Calculated properties

one Nb atom on free-standing pristine monolayer 1T-PtSe2; rev-vdW-DF2 on r2SCAN+rVV10 geometries (remark: the same calculation in r2SCAN+rVV10 missed its lab check); depth of the deepest binding site below the free-atom energy (positive if bound) 6.40 eV
cadmium at the (11-21)[1-100] symmetric tilt grain boundary in hcp titanium, one solute atom per 0.74 nm²; DFT (r2SCAN) (remark: only its sign was checked against measurements; the host has moments that may be an artifact); solute-induced change in the work of separation per solute atom in the Rice-Wang model, solute staying where cleavage leaves it (negative = embrittling) -1.12 eV; segregation-induced change in ideal work of fracture per unit area, solute staying at its as-cleaved site -0.24 J/m²
TiN(111) capped with a complete NH layer in place of the next N layer, reaction N-H* + MoO2Cl2 → N-MoO2Cl* + HCl, 0.93 nm² cell, gas at 10 Pa; transition-state theory on optB88-vdW//r2SCAN+rVV10 (remark: r2SCAN+rVV10 missed its lab check on sticking probabilities; crowded by its periodic images; the adsorbed molecule is an ion); Arrhenius activation energy of the reaction from the adsorbed state at 250 °C 1.14 eV; log10[k(250 °C)/s⁻¹] for the adsorbed precursor state reacting 0.4
dehydrated a-SiO2 surface carrying free OH groups (1.4 per nm²) alongside strained, exposed Si atoms, surface O atom (bonded to Si, and to C of the adsorbate; 0.1 Å above the adsorbate-free surface's top heavy atom) beside reacted CO2 (inserted into a surface Si-O bond), coverage 0.69 per nm²; r2SCAN+rVV10 (remark: one small patch, and a learned potential made the glass; the surface is metastable, as it has a lower form; other products may be lower); internuclear distance of the oxygen-silicon bond 1.65 Å; length of the O-C bond to the adsorbed species 1.35 Å
molybdenum (Im-3m), F in an interstitial site at the mixed dislocation with b = (1/2)⟨111⟩ and a 71° angle between line and Burgers vector, Burgers vector 1/2⟨111⟩, line along ⟨111⟩, glide plane (110), one defect per 8.1 Å of line; DFT (PBEsol); shortest bond length of F at the dislocation core 2.13 Å; Loewdin partial charge of the fluorine atom at the dislocation core -0.40 e; separation between the most favourable binding site and the centre of the dislocation core 2.0 Å; ΔV/V (Voronoi) of its most favorable site in the clean core 6.2 %
amorphous InGaZnO4 film surface with an areal OH density of 6.9/nm², reaction [C4H9S]* + MoO2Cl2 → Cl* + [C4H9S]MoO2Cl at a full inhibitor layer of butanethiol (bound by BuSH + OH* → C4H9S* + H2O; 5.2 per nm²), less one molecule per cell,, 1.16 nm² cell, gas at 10 Pa; transition-state theory on optB88-vdW//r2SCAN+rVV10 (remark: not checked against measurements; an unconfirmed saddle; one patch of a glass that a learned potential made; the separated products may be too high; the slab has a lower form; with estimated vibrations); log10(net TOF / s⁻¹) at 250 °C, without competing reactions 2.5; log10(net TOF / s⁻¹) at 400 °C, without competing reactions 2.7; log10(net TOF / s⁻¹) at 550 °C, without competing reactions 2.4
gaseous TaCl2Br3⁻, doublet, anion of: tribromodichlorotantalum; ωB97X-D3(BJ); lowest Hirshfeld spin population on a single Cl atom 0.00; highest Cl Hirshfeld spin population 0.07; lowest Hirshfeld spin population on a single Br atom 0.04; highest Br Hirshfeld spin population 0.06
bare Mo(110) versus bare amorphous Al2O3, initial uptake of MoCl5 after the inhibitor (dimethylamino)trimethylsilane (100 Pa; a full layer wherever it stays), precursor at 10 Pa; transition-state theory on optB88-vdW//r2SCAN+rVV10 (no better than guessing on published processes) (remark: r2SCAN+rVV10 missed its lab check on sticking probabilities; first steps on ideal surfaces, not a film's selectivity; one patch of a glass that a learned potential made; the limits are for a further step that takes 1 s or no time; this approach missed its lab check on selectivity; uptake on Mo(110) may be too high); lower limit of log10 of the uptake rate on Mo(110) over that on bare Al2O3 (250 °C) 0.0; lower limit of log10 of the uptake rate on Mo(110) over that on bare Al2O3 (400 °C) 0.0; upper limit of log10 of the uptake rate on Mo(110) over that on bare Al2O3 (250 °C) 4.5; upper limit of log10 of the uptake rate on Mo(110) over that on bare Al2O3 (400 °C) 7.5